DFT results

[DFT (r2SCAN)] Ga2O3 in the amorphous state, O atom (bonded to 4 Ga; 3.75 Å from the defect) at an O vacancy holding two H (charge +2; as one H on metal and a hydroxyl; the missing O was bonded to 3 Ga; nearest metals Ga at 1.7 Å, Ga at 2.1 Å, Ga at 2.9 Å, Ga at 3.3 Å and Ga at 3.4 Å) (remark: not checked against measurements; a learned potential made the glass; without the cell's charged background, about 0.2 eV higher per unit of positive charge; with the core hole its sign may differ): initial-state O 1s binding energy relative to the average for oxygen in the defect-free film = 0.10 eV, initial-state O 1s core-level shift (CLS) from the same atom's binding energy in the pristine structure = 0.31 eV
[harmonic transition-state theory on RPBE//rev-vdW-DF2] CH2N_ads → HCN_ads + H_ads on aluminum-terminated NiAl(100) (remark: the barrier may be too low, as DFT didn't follow the whole path): base-10 logarithm of the forward reaction rate constant in s⁻¹ at 200 °C = 6.9, base-10 logarithm of the forward reaction rate constant in s⁻¹ at 300 °C = 8.0, base-10 logarithm of the forward reaction rate constant in s⁻¹ at 400 °C = 8.8, common logarithm of the rate constant of the back reaction in s⁻¹ per site, at 300 °C and unit coverages = 6.0
[DFT (r2SCAN)] a-InZnO (In:Zn = 1:3), O atom (bonded to 1 In and 3 Zn; 3.81 Å from the defect) at an O vacancy holding two H (charge +2; as one H on metal and a hydroxyl; the missing O was bonded to 3 In and 1 Zn; nearest metals Zn at 1.7 Å, In at 2.0 Å, In at 2.6 Å, In at 3.0 Å and In at 3.6 Å) (remark: such values missed their lab check; a learned potential made the glass; the sign means little, as η is near 1): ¹⁷O quadrupolar coupling constant C_Q = 1.59 MHz, EFG asymmetry parameter η = 0.99
[DFT (r2SCAN)] a-InZnO (In:Zn = 5:1), In atom (bonded to 6 O; 3.31 Å from the defect) at an O vacancy holding two H (charge 0; as two H on metals; the missing O was bonded to 3 In; nearest metals In at 2.0 Å, In at 2.1 Å, In at 2.2 Å, In at 3.3 Å and Zn at 3.3 Å) (remark: such values missed their lab check, which had only other elements; a learned potential made the glass): ¹¹⁵In quadrupolar coupling constant C_Q = 167 MHz, EFG asymmetry parameter η = 0.48
[hybrid DFT (HSE06)] c-boron nitride, substitutional chromium impurity at the boron site, charge -2, spin 5/2, about Td symmetry, nucleus: Cr with 4 N at 1.88 Å, part of the defect and with the most spin (remark: transition-metal guests' couplings missed their lab check; the orbital term is left out, and may be large): Fermi contact hyperfine coupling of ⁵³Cr = 13.7 MHz, chromium-53 anisotropic hyperfine coupling T (A∥ = a_iso + 2T) = 0.00 MHz
[PBEsol on HSE06 geometries] zinc-blende GaAs in F-43m, As on Ga's site next to Ga on As's site, charge -1, spin 1/2, about C3v symmetry, nucleus: As with 4 Ga at 2.45 to 2.46 Å, 3.93 Å from the atom with the most spin, mean of 6 alike (remark: this charge is never the stable one; the isotropic part lacks core polarization; in a test radical the isotropic part was over 25% off the all-electron value): ⁷⁵As isotropic hfcc = 74.4 MHz, ⁷⁵As dipolar hyperfine coupling A_dip (A∥ = A_iso + 2A_dip) = 3.07 MHz
[r2SCAN+rVV10] Si0.5Ge0.5(100)-p(2×2) buckled-dimer surface, no adsorbates, etch step CH3F(g) → CH3 (on 1 Ge) + F (on 1 Si) (CH3F breaking its C-F bond), periodic slab with a lateral area of 1.22 nm² (remark: one random arrangement of the alloy): scissile F–C bond length in the transition structure = 1.72 angstrom, lower limit of the transition-state imaginary vibrational frequency = 447 cm-1
[DFT (r2SCAN)] wurtzite-structure GaN containing 8.33 at.% zinc and 8.33 at.% hafnium relative to total cations, (0001) film, εxx = εyy = +2%, single SQS cell (Ga40Zn4Hf4N48) (remark: not checked against measurements): electromechanical coupling coefficient k_t² = 5.6 %
[DD-r2SCAN] alpha-quartz silicon(IV) oxide in P3221, substitutional aluminum impurity at the silicon site paired with a substitutional germanium impurity at the silicon site, overall spin moment 1 μB when the defect charge is 0, 0 μB when it is -1: (0/−) defect level above the top of the valence band = 3.11 eV, (0/−) defect level below the bottom of the conduction band = 7.47 eV
[LAK on r2SCAN geometries] melt-quenched amorphous InGaZnO4 (quench rate 3 K/ps), In atom (bonded to 5 O; 3.04 Å from the defect) at interstitial H (charge +1; as a hydroxyl; nearest metals Ga at 2.3 Å, Ga at 2.6 Å, In at 2.8 Å, Zn at 2.9 Å and In at 3.0 Å) (remark: such values missed their lab check, which had only other elements; a learned potential made the glass; includes a lasting rearrangement of the glass): ¹¹⁵In quadrupolar coupling constant C_Q = 142 MHz
[PBE0-D3(BJ) on r2SCAN+rVV10 geometries] amorphous As2Se3, reaction As-Se + H2 → As-H + H-Se of one molecule with one As-Se bond, at one 2.42 Å bond picked as typical, with the attacked As bonded to 3 Se, and the leaving Se to 2 As at an angle of 91° to the bond (remark: barely checked against measurements; a learned potential made the glass; probably about 0.2 eV too low, to judge by coupled cluster on molecules; the attacked bond doesn't fully break): saddle-point energy (isolated molecule + pristine glass taken as zero) = 1.80 eV, barrier to reaction from the molecule's energetically most favourable state beside the bond = 1.82 eV
[DFT (r2SCAN)] cubic hafnium(IV) carbide in Fm-3m, rhodium diffusion via vacancies, substitutional on the C site, paired with V_C: Bader charge of Rh in the lowest-energy configuration = -1.58 e, local magnetic moment on Rh in the most stable configuration = 0 μB, ground-state relaxation volume = 15.1 Å³, shortest Rh–Hf interatomic distance in the most stable configuration = 2.42 angstrom
[LAK on r2SCAN geometries] a-InGaO (In:Ga = 1:5), O atom (bonded to 2 Ga; 3.11 Å from the defect) at an O vacancy (charge +2; the missing O was bonded to 2 Ga; nearest metals Ga at 2.7 Å, Ga at 2.7 Å, Ga at 2.9 Å, Ga at 2.9 Å and Ga at 3.4 Å) (remark: such values missed their lab check; a learned potential made the glass; includes a lasting rearrangement of the glass): ¹⁷O quadrupolar coupling constant C_Q = -5.84 MHz
[RPBE on PBEsol geometries] cubic elemental tantalum in Im-3m, Ta-site Y at an edge dislocation with b ∥ ⟨100⟩, slip vector ⟨100⟩ on (011), line sense along ⟨011⟩, one defect per 9.3 Å of dislocation length (remark: the same calculation in r2SCAN missed its lab check): binding energy to the dislocation (positive = attractive) = 2.25 eV
[hybrid DFT (HSE06)] tetragonal rutile tin(IV) oxide, substitutional zinc impurity at the tin site, charge -1, spin 1/2, about Cs symmetry, nucleus: Sn with 6 O at 2.01 to 2.08 Å, 4.69 Å from the atom with the most spin (remark: the isotropic part lacks core polarization): a_iso(¹¹⁹Sn) = 16.0 MHz, anisotropic ¹¹⁹Sn hyperfine coupling constant b (A∥ = a + 2b) = 0.36 MHz
[HSE06 ΔSCF on r2SCAN+rVV10 geometries] bare β-Si3N4 (0001) surface, surface Si atom (bonded to 3 N, and to O of the adsorbate; 0.2 Å below the adsorbate-free surface's top heavy atom) beside reacted Mo(CO)6 (split into C5MoO5 (on N and Si) and CO (on N and Si)), areal coverage of 0.67 per square nanometer (remark: its lab check passed, but had no case like this; the surface is metastable, as it has a lower form; other products may be lower): Si 2p3/2 core-level binding energy (CLBE, from the surface's pre-adsorption vacuum level, aligned to one measured peak) = 108.11 eV, XPS chemical shift of Si 2p3/2 from the substrate component = 1.30 eV